- ruthenium diantimonide (110)/calcium fluoride (110) heterostructure, coincidence cell 3: r²SCAN+rVV10 with HSE06 band edges VBO (film − the substrate) 4.92 eV, CBO (film − the substrate) -4.05 eV